Computed values

| Formula | Space group | System | Method | Incompressibility [GPa] | measured |
|---|---|---|---|---|---|
| CsRbSnBr6 | F-43m | on the lattice of CsRbSnI6 | optB88-vdW | 3 | - |
| AlYN<sub>2</sub> | C2/m | - | PBE | 121 | - |
| Nb | - | - | PBEsol | 181 | bulk modulus 163.78 GPa (298 K) |
| Sn<sub>4</sub>C<sub>3</sub>Ge | P-43m | - | PBE | 90 | - |